Simulation summary

Formula, Symmetry, System, Method, Result
Sn₂Ge₅Si, "P3m1, trigonal", -1.5% uniaxial strain along [0001], GFN1-xTB (tight binding), "energy relative to the unstrained cell 1.859 meV/atom; uniaxial stress, positive in tension -1.555 GPa"
tin(II) chloride, "C2/m, monoclinic", -1.2% biaxial strain in the (100) plane, rVV10, "energy relative to the unstrained cell 0.611 meV/atom; mean in-plane stress, positive in tension -0.297 GPa"
Hg2MgZn3S6, Cm, +2.25% shear strain between [001] and [010], PET-OMat-S (machine-learned potential), energy relative to the unstrained cell 0.768 meV/atom; shear stress 0.483 GPa
AgSnSb, "F4̄3m, cubic", "+2.25% uniaxial strain along [001], other dimensions held", r²SCAN, "energy relative to the unstrained cell 3.517 meV/atom; uniaxial stress, positive in tension 1.850 GPa"